First-principles data

Within DD-RSH-CAM, a Pd atom occupying an Al lattice site in wurtzite AlN [P6_3mc] is found to have a distance from the Pd atom to its nearest neighbour, N (charge -1) of 2.12 Å, a displacement of the Pd atom from the lattice site (charge -1) of 0.06 Å, a distance from the Pd atom to its nearest neighbour, N (charge -2) of 2.17 Å, a displacement of the Pd atom from the lattice site (charge -2) of 0.23 Å, a distance from the Pd atom to its nearest neighbour, N (charge -3) of 2.18 Å and a displacement of the Pd atom from the lattice site (charge -3) of 0.37 Å.